Simulation summary

* GaAuTi [F-43m]: MS2 CBM effective mass 0.64 m_0